Task: estimate the DFT-PBEsol result for Al1 O6 Sc1 Y2 [No. 187] (external pressure of 3 GPa) (remark: without LO-TO splitting).
Answer: highest zone-center phonon frequency 842 cm⁻¹

Task: estimate the DFT-PBEsol result for Cr1 Na1 Se2 [No. 166].
Answer: calculated band gap 0.75 eV

Q: What does DFT-r2SCAN give for Cs6CuAgO2 [P-6m2] (-1.5% biaxial strain in the (0001) plane)?
A: The volume is 39.1 Å³ per atom.

Task: estimate the DFT (LDA) result for BaFe2HfO6 [P4/mmm] (remark: doubtful).
Answer: net magnetic moment 0.43 μB per atom

Q: What does DFT-r2SCAN give for O8 Ti3 W1 [No. 12] (+2% biaxial strain parallel to (001), zero out-of-plane strain)?
A: The net magnetic moment is 0.17 μB per atom.

Task: estimate the SCAN result for Al1 Ga3 [No. 123].
Answer: volume 17.0 Å³ per atom

Q: What does DFT-r2SCAN give for Al1 Nb1 O4 [No. 65] (+3% strain along [001], no Poisson relaxation)?
A: The energy relative to the unstrained cell is 13.83 meV/atom and the uniaxial stress, positive in tension is 14.25 GPa.

Task: estimate the rVV10 result for In2 O3 Te1 [No. 28].
Answer: density of states within about 0.4 eV of the Fermi level 0.049 states/eV per atom